Q: What does DFT (PBE) give for the Sc-Hf-Co compound ScHfCo$_2$ in No. 221?
A: The volume per atom is 15.6 Å³/atom.

Task: estimate the PET-OMat-S (machine-learned potential) result for the Fe-Co-Ni compound Fe$_3$Co$_2$Ni in No. 164.
Answer: lowest ω$_{opt}$(Γ) (< 0 if imaginary) 100.0 cm^-1